First-principles data

rev-vdW-DF2 run on single-layer GaSe stacked on polar single-layer Ga2Se3 with the α-In2Se3 structure, 1x1 on 1x1, misfit strain in the polar layer, its P away from GaSe, 6-coordinate side at the interface (remark: not checked against measurements) finished: valence-band maximum (VBM) vs. vacuum above the slab = -5.825 eV, conduction band minimum relative to the top vacuum level = -5.019 eV
optB86b-vdW run on 0°-aligned MoS2/MoS2 bilayer (bottom layer AbA, top layer BcB), vertical pressure P_z = 1 GPa, site labels in bottom-up order, uppercase anions (remark: not checked against measurements) finished: valence-band maximum (VBM) vs. vacuum above the slab = -5.629 eV, conduction band minimum relative to the top vacuum level = -4.436 eV